crystal & space group & system & method & remark & initial-state Y 3d core-level shift (CLS, binding-energy scale) from pristine bulk for one atom in the shell 4.1 Å from the defect center, higher in value of the shell's 2 site classes [eV] & initial-state Y 3d core-level binding energy shift relative to the pristine crystal for an atom 5.0 Å from the defect center [eV] \\
\hline
cubic Y2O3 & Ia-3 & Al on Y's site next to a vacancy of O, charge -2, on the Y site with 6 O at 2.25 to 2.33 Å & r²SCAN & such values missed their lab check, which had only other elements & -0.68 & -0.62 \\